With DFT (PBEsol), we obtain for β-lithium sulfate (under uniaxial strain of -2.25% in the [010] direction, other dimensions fixed) a mean electron effective mass of 0.64 m_e. With DFT-LDA, we obtain for SnZrBa₂O₆ (space group P4/mmm) (under uniaxial strain of +3% in the [001] direction, other dimensions fixed) a mean electron effective mass of 0.30 m_e. With r2SCAN meta-GGA, we obtain for CdFe₂O₄ (cadmium ferrite) (space group I4₁/amd) (remark: doubtful) a mean electron effective mass of 2.05 m_e. Calculations on ZnMgO₂ (space group Cm) with r2SCAN meta-GGA yield a mean electron effective mass of 0.30 m_e. Calculations on antarcticite (CaH₁₂O₆Cl₂) with DFT (PBEsol) yield a mean electron effective mass of 0.45 m_e. With revTPSS, we obtain for GeSi₃O₈ (space group C2/m) a mean electron effective mass of 0.41 m_e. Calculations on CaAg2GeO4 (space group I-42m) with DFT (PBEsol) yield a mean electron effective mass of 0.22 m_e. With DFT (PBEsol), we obtain for Al₂BiLaO₆ (space group R32) a mean electron effective mass of 0.32 m_e. Calculations on Zn₂PbS₂Se (space group P3m1) (using the HgZn₂S₂Se cell parameters) with WC yield a mean electron effective mass of 0.76 m_e. With PBE+U, we obtain for MgCd2Zn3Se6 (space group P31m) a mean electron effective mass of 0.13 m_e. With PBE+D3(BJ), we obtain for ZnMgSe₂ (space group P3m1) a mean electron effective mass of 0.13 m_e. Calculations on an atomically thin sheet of SnSSe with DFT (PBE) yield a mean electron effective mass of 0.35 m_e. Calculations on Cd5Zn2S7 (space group R3m) with DFT (PBEsol) yield a mean electron effective mass of 0.13 m_e. Calculations on ScLuAl₂O₆ (space group P6̄m2) with DFT (PBEsol) yield a mean electron effective mass of 0.31 m_e. With WC, we obtain for an atomically thin sheet of Ge₂SSe (+1% in-plane biaxial strain) (remark: doubtful) a mean electron effective mass of 0.20 m_e. Calculations on an atomically thin sheet of ZrBr₂ (zirconium dibromide) with DFT (PBEsol) (remark: doubtful) yield a mean electron effective mass of 0.55 m_e.